Mo (Im-3m), cleavage through a sheet of Sn on Mo sites in the (100) plane, 2.52 Sn per nm² or 1 per 4 primitive cells of the plane, neutral cell, cut between atomic planes 1.58 Å apart
functional: PBEsol on rescaled r²SCAN geometries
remark: the same calculation in r2SCAN missed its lab check; may be of another magnetic state
change in relaxed work of separation per Sn atom (bulk-to-surface segregation energy, negative if embrittling): -2.93 eV
relative change in relaxed work of separation with respect to the pure crystal: -16.9 %